Calculated properties

PBEsol ΔSCF on r2SCAN+rVV10 geometries gives a C atom (in C9H24HfN3; bonded to 3 H and N; one of 3 alike) of the adsorbed product of the step O-H* + Hf(NEtMe)4 → O-Hf(NEtMe)3* + HNEtMe on am-SiO$_2$ with a surface OH concentration of 4.1 per nm² (coverage 0.69 per nm²) (remark: its lab check passed, but had no case like this; one small patch, and a learned potential made the glass; the surface is metastable, as it has a lower form; the product may have lower forms) an E$_B$(C 1s) (adsorbate-free surface E$_{vac}$ = 0, calibrated to one experimental line) of 291.07 eV. r2SCAN+rVV10 predicts that NH3 adsorbed on a full inhibitor layer of (dimethylamino)trimethylsilane (bound by SiMe3(NMe2) → SiC5H14N* + ½ H2; 1.9 per nm²) on Ru(0001) (clean surface) (1.57 nm² cell) (remark: this method missed its lab check on layers' densities and losses) has a molecular adsorption energy, E(surface + molecule) − E(surface) − E(molecule) of -0.83 eV. PBEsol + Boltzmann transport with a constant relaxation time predicts that BaPtAs [P213] (r2SCAN structure) (remark: the same calculation in r2SCAN missed its lab check on Hall coefficients for a constant mean free path; without dispersion, so weakly bound layers or chains may lie too far apart; the mean Hall coefficient's sign depends on the scattering that is assumed) has an ordinary Hall effect (OHE) coefficient at 295 K (weak field, negative for electrons) of 2.79 ×10⁻¹⁰ m³/C. HSE06 on r2SCAN geometries gives an O atom (bonded to 1 In, 1 Ga and 1 Zn at 1.83 to 2.15 Å) in InGaZnO$_4$ (amorphous, quench rate = 3 K/ps) (defect-free, quenched sample 7) (remark: such values missed their lab check; a learned potential made the glass) a ¹⁷O QCC (C_Q) of 4.41 MHz. PBE0-D3(BJ)//ωB97X-D3(BJ) gives the gas-phase reaction Hf(MeCp)2(CH3)2 + SiH3NHSiH3 → Hf(N(SiH3)2)(MeCp)(CH3)2 + MeCpH (second reactant: a molecular model of an imide bridge; surface modeled: silicon nitride; MeCpH: 1-methylcyclopentadiene) (remark: not checked against measurements) a H(products) − H(reactants) at 298 K of 58.7 kJ mol⁻¹. PBE0-D3(BJ)/SMD//B3LYP-D4 with no outer waters gives the aqueous conversion of [Co(C6H6O7)(H2O)3] (octahedral, quartet, ligand bound by 1 alcohol OH and 2 carboxyl O, protonated at carboxyl O and coordinated alcohol O) to [Co(C6H6O7)(H2O)5] (octahedral, quartet, ligand bound by 1 carboxyl O, protonated at alcohol O and carboxyl O) (balanced by liquid water; ligand, in any protonation state: citrate) (remark: not checked against measurements) a standard Gibbs free energy change at 25 °C of 14.2 kJ mol⁻¹. HISS gives a regular Si-O bond near the interface of HfO2/SiO2 on Si0.75Ge0.25(001) strained to Si (0.5 Å into the amorphous SiO2 from interface 1, the upper (001) face of Si0.75Ge0.25 against SiO2, total charge 0, reaction: Si-O + H2O → Si-OH + H-O) (remark: one path at one site in one model; may include a change elsewhere in the stack; not checked against measurements) an energy change from the isolated neutral site and gaseous H$_2$O to the initial state of -1.59 eV and an apparent activation energy relative to the separated neutral site and gas-phase H$_2$O of 1.25 eV. r2SCAN with semicore states gives an O atom (bonded to 2 In and 2 Zn at 1.98 to 2.13 Å) in amorphous multicomponent oxide with In, Ga and Zn cations in a mole ratio of 4:2:3 (defect-free, quenched sample 4) (remark: such values missed their lab check; a learned potential made the glass) a ¹⁷O QCC (C_Q) of 3.12 MHz. rev-vdW-DF2 gives the reaction CH3C(CH3)N* → CH3C(CH2)N* + H* on Ni(111) (remark: not checked against measurements) a Δ$_r$E for separately adsorbed species of 0.12 eV. rev-vdW-DF2 predicts that a vacancy of Se beside a vacancy of Se in the same plane in free-standing monolayer InSe (remark: such values missed their lab check) has an acceptor level (0/1-) above E$_v$ of 1.33 eV, an acceptor level (0/1-) below E$_c$ of 0.13 eV, a Fermi-level position of the 0/-1 charge-state transition, with the vacuum level as zero of -4.83 eV, a double acceptor level (1-/2-) above E$_v$ of 2.06 eV, a double acceptor level (1-/2-) below E$_c$ of -0.60 eV and a Fermi-level position of the -1/-2 charge-state transition, with the vacuum level as zero of -4.10 eV. DFT-PBEsol gives Ni3Sn [Pmmn] (with the a axis shorter than b) (remark: not checked against measurements) a ρ₀λ product along a (constant mean free path approximation) of 8.65 ×10⁻¹⁶ Ω m², a product of bulk resistivity and electron mean free path for current along b, with constant mean free path of 12.7 ×10⁻¹⁶ Ω m², a ρ₀λ product along c (constant mean free path approximation) of 9.64 ×10⁻¹⁶ Ω m² and a product of bulk resistivity and electron mean free path, averaged over current directions, with constant mean free path of 10.1 ×10⁻¹⁶ Ω m². DLPNO-CCSD(T)/CBS//B3LYP-D4 plus ωB97M-V/SMD solvation gives aqueous-phase Si-C bond scission by acidic hydrolysis (H$_3$O⁺) in the Si(OH)F$_2$-CH$_2$SiH$_3$ cluster model of SiC or SiCO (3 further explicit waters, etchant at 1 mol/L, associative path) (remark: this method missed its lab check; a structure keeps a stray imaginary mode; probably too high, as the hydronium must stay beside the bond) a G$_{rel}$ of the intermediate (adduct, 25 °C, separated reactants as reference) of 64.2 kJ mol⁻¹.